[DFT (r2SCAN)] SrRu₂O₄ (P4/mmm): net spin moment = 0.0 μ_B/atom
[DFT-PBEsol] RbLuGeTeO₇ (Ima2): crystal density = 6.96 g/cm3, E_hull (compound itself excluded from the hull) = 65 meV/atom